DFT results

| Compound | Symmetry | System | Functional | Result |
|---|---|---|---|---|
| MgZn<sub>3</sub>Se<sub>4</sub> | P-43m | Mo substitutional on Zn, chemically ordered alloy | DD-RSH-CAM | d<sub>NN</sub>(Mo–Se) at q = +2 2.44 Å; off-center distance of the Mo dopant, charge state +2 0.01 Å; d<sub>NN</sub>(Mo–Se) at q = +1 2.50 Å; off-center distance of the Mo dopant, charge state +1 0.05 Å; d<sub>NN</sub>(Mo–Se) at q = 0 2.56 Å; off-center distance of the Mo dopant, charge state 0 0.17 Å |
| 2H-WSe<sub>2</sub> | P6<sub>3</sub>/mmc | Mo interstitial defect | DD-RSH-CAM | d<sub>NN</sub>(Mo–Se) at q = +3 2.56 Å; d<sub>NN</sub>(Mo–Se) at q = +2 2.58 Å; d<sub>NN</sub>(Mo–Se) at q = +1 2.63 Å; d<sub>NN</sub>(Mo–Se) at q = 0 2.42 Å; d<sub>NN</sub>(Mo–Se) at q = -1 2.37 Å |